Simulation summary

Compound  Space group  Case  Functional  Remark  Result
Ga3AlN3As  Pm, #6  Sn substitutional on Ga (Sn_{Ga}) (site 4 of 6), 1 in every 12 substituted  LDA  -  density of states within about 0.4 eV of the Fermi level 0.055 states/eV per atom
In2GaAlPAs3  Fmm2, #42  -  PBEsol  -  hole mass (harmonic mean over directions) 0.093 m_e; energy of mixing from In3AlPAs3 and Ga3AlPAs3 in the Pmm2 structure 6.283 meV/atom
LaCr2P2  I4/mmm, #139  (101) slab, 7.1 Å thick  r²SCAN+SOC  -  net magnetic moment 0.90 μB per atom
BiSO3F  P21/m  -  r2SCAN  -  formation energy -1.55 eV per atom
L12 ScRh3  -  -  r2SCAN  -  calculated band gap 0.00 eV
La2Fe2GeSi  P4mm  neutral Ge vacancy, 24-atom cell  r2SCAN  -  density of states within about 0.4 eV of the Fermi level 0.925 states/eV per atom
Sr3Ti2SnO9  P-3m1  neutral Sr vacancy (site 1 of 2), 30-atom cell, from the pure elements  r2SCAN  doubtful  formation energy 9.59 eV
Cd3Zn4S7  Cm, #8  -  DD-RSH-CAM  -  calculated widest gap near the Fermi level 3.026 eV; calculated gap between filled and empty levels 3.026 eV
TaPd5Zn4  P4/mmm, #123  (110) slab, 8.0 Å thick  r2SCAN  -  work function 4.47 eV
CrCo3  Pm-3m  -  HISS  doubtful: the cell isn't fully relaxed  density of states within about 0.4 eV of the Fermi level 0.351 states/eV per atom; spin polarisation near the Fermi level -48.60 %; largest spin moment on one atom 3.113 μB
BaCdOS  -  slab cut parallel to the (11-20) plane, thickness ≈ 8 Å, indices referred to the ordered cell, Pb substituted for the outermost Ba  HISS+SOC  -  ionization potential 6.52 eV
Ca2Al2SiGeO8F2  C2, #5  -  HSE06  -  density 3.733 g/cm³; mean distance to the nearest neighbour 1.805 Å; lattice constant a 6.531 Å; lattice constant b 8.591 Å; lattice constant c 7.034 Å; β of the conventional cell 115.4 °